DFT results

When a 2D form of YZnPS in R3̄m, No. 166 (1 layer thick) is calculated with r2SCAN+D3(BJ), the ionisation energy is 6.49 eV. When the (010) surface of CaZrO3 in Cmcm (15.5 Å film) is calculated with HISS, the ionisation energy is 4.28 eV.